the gas-phase dissociative electron attachment e⁻ + SiCpCl2 → SiCpCl + Cl⁻ by r2SCAN-D4//ωB97X-D3(BJ) (remark: not checked against measurements) → thermochemical onset at 0 K -0.81 eV
silicon (100)-(2×1) with a single fluorine on each dimer atom, etch step (*Ge)2SiF2 + F(g) → (*Ge)SiF3 + *Ge• (F• breaking the Si-Ge back bond, from the Si side; once the site has reacted with 1 F2; Ge in place of two of the site's Si neighbours), 1.18 nm² surface cell by RPBE//r2SCAN+rVV10 (remark: not checked against measurements; the path was followed in a higher electronic state) → reaction energy relative to the separated reactants -3.95 eV
NiF2 bulk (P42/mnm), etch reaction NiF2(s) + 2 HCl(g) → NiCl2(g) + 2 HF(g) by ωB97M-V//r2SCAN+rVV10 (remark: only r2SCAN+rVV10 has a lab check's verdict) → overall reaction energy per atom removed 2.41 eV
step from cyclo[C(CH2CH3)(O)CCCHCH]* and O* (initial state) to cyclo[C(CH2CH3)(O)CCCCH]* and OH* (final state) on the Ru(10-15) facet by harmonic transition-state theory on optB88-vdW//rev-vdW-DF2 (remark: the same calculation in rev-vdW-DF2 missed its lab check on barriers) → log10 of the forward rate constant in site⁻¹ s⁻¹ at 200 °C and unit coverages -5.1, log10 of the forward rate constant in site⁻¹ s⁻¹ at 300 °C and unit coverages -1.8, log10 of the forward rate constant in site⁻¹ s⁻¹ at 400 °C and unit coverages 0.5, log10 of the reverse rate constant in s⁻¹ at 300 °C, per site at unit coverages 1.8
free pair of neutral beryllium and indium atoms, in the lowest electronic state located by scalar-relativistic r2SCAN → energy of the highest occupied orbital at an internuclear distance of 0.125 Å -6.35 eV, energy of the highest occupied orbital at an internuclear distance of 0.15 Å -6.32 eV, energy of the highest occupied orbital at an internuclear distance of 0.2 Å -5.63 eV, energy of the highest occupied orbital at an internuclear distance of 0.25 Å -4.88 eV, energy of the highest occupied orbital at an internuclear distance of 0.3 Å -4.88 eV, energy of the highest occupied orbital at an internuclear distance of 0.35 Å -5.00 eV
the gas-phase dissociative electron attachment e⁻ + C2H5Br → C2H5 + Br⁻, parent molecule: bromoethane by ωB97M-V//ωB97X-D3(BJ) (remark: not checked against measurements) → thermochemical onset at 0 K -0.32 eV
gas-phase ion-pair formation e⁻ + P(OMe)2 → P(OMe)⁺ + OCH3⁻ + e⁻ by CCSD(T)//ωB97X-D3(BJ) (remark: not checked against measurements) → thermochemical onset at 0 K 9.98 eV
amorphous InGaZnO4 of low density (5.53 g/cm³), O atom (bonded to 2 In, 1 Ga and 1 Zn; 3.48 Å from the defect) at an O vacancy holding one H (charge +1; as H on metal; the missing O was bonded to 3 In and 1 Ga; nearest metals Ga at 1.9 Å, In at 2.3 Å, In at 2.4 Å, In at 2.5 Å and In at 3.0 Å) by LAK on r2SCAN geometries (remark: such values missed their lab check; a learned potential made the glass) → ¹⁷O C_Q 2.45 MHz
oxidation of the Si-Si bond in the silicon cluster model SiH2(OH)-SiH2F by H2O2 in aqueous solution, stepwise oxidative pathway, 1 M etchant, 3 added explicit waters by ωB97M-V/C-PCM//B3LYP-D4 (remark: this method missed its lab check) → Gibbs free energy of activation ΔG‡ at 25 °C for the greatest climb from the reactants or any previously reached minimum 72.1 kJ/mol, log10 k (Eyring, per bond, k in s⁻¹, 25 °C, 1 M etchant) 0.2
amorphous In-Ga-Zn oxide (In:Ga:Zn = 1:1:4), O atom (bonded to 1 In and 3 Zn; 2.67 Å from the defect) (the higher in shift of 2 such) at an O vacancy holding one H (charge -1; as H on metal; the missing O was bonded to 4 Zn; nearest metals Zn at 1.5 Å, Zn at 1.7 Å, In at 2.1 Å, Zn at 2.7 Å and Zn at 3.3 Å) by r2SCAN (remark: not checked against measurements; a learned potential made the glass; it may ionize in a larger cell; metals trap two of the electrons, and in HSE06 such forms are almost never as stable as charge +1; without the cell's charged background, about 0.2 eV higher per unit of positive charge; with the core hole its sign may differ) → O 1s XPS binding energy shift (initial-state approximation) referenced to the mean of all O sites in the defect-free film -0.11 eV, O 1s binding energy shift without final-state effects, relative to the same atom in the absence of the defect -0.08 eV
Zr adatom on Al-terminated L12 Al3Zr(110), ideal surface with the energetically preferred termination by r2SCAN (remark: this method missed its lab check on pure metals' adatoms; uses lower magnetic states in which it wasn't relaxed) → migration barrier parallel to [001] 1.24 eV, E_f + E_m, diffusion ∥ [001], stoichiometric, 300 °C 2.27 eV, activation energy for migration across [001] 1.42 eV, activation energy for diffusion perpendicular to [001] (formation + migration), stoichiometric crystal at 300 °C 2.45 eV
Ge(NH2) + H channel of gas-phase GeH(NH2) dissociation by r2SCAN-D4//ωB97X-D3(BJ) (remark: not checked against measurements) → bond strength (BDE, 0 K) 2.86 eV
amorphous indium gallium oxide with an atomic In:Ga ratio of 1:1, In atom (bonded to 6 O at 2.13 to 2.32 Å), no defects, quench #4 by r2SCAN (remark: such values missed their lab check, which had only other elements; a learned potential made the glass) → QCC C_Q for In-115 -203 MHz, asymmetry η_Q of the quadrupole coupling tensor 0.68
gas-phase dissociation HfF4(py) → HfF4 + pyridine, py: pyridine by ωB97M-V//ωB97X-D3(BJ) (remark: not checked against measurements) → bond strength (BDE, 0 K) 1.13 eV
niobium arsenide (I41md), self-supporting film (orientation (001), thickness 1.18 nm), 8-atomic-layer asymmetric slab, ordered F adsorption on the Nb-terminated top side at 8.3 × 10¹⁴ atoms/cm², 300 K, conduction along the low-conductance in-plane <100> axis by r2SCAN (remark: not checked against measurements) → ballistic Landauer conductance per width 3.30 G₀/nm, area-specific ballistic conductance G_bal/A 0.217 ×10¹⁵ S/m², (G_bal/A)/(G_bal/A)_bulk 4.30, fraction of bulk conductivity at the same constant scattering time 2.73
gaseous NF2⁻, singlet, anion of: nitrogen difluoride by r2SCAN-D4//ωB97X-D3(BJ) → relative electronic energy of the triplet (singlet = 0) 0.06 eV